First-principles data

With PET-MAD-S 1.6 (machine-learned potential), we obtain for Hg2Cd3SSe4 (space group R3m) (remark: without LO-TO splitting) a highest zone-center phonon frequency of 263 cm⁻¹.